Computed values

With DFT-r2SCAN, we obtain for Mg4Zn4TeSe5S2 (I-42m, no. 121) a high-frequency dielectric constant ε∞ (r2SCAN) of 5.25.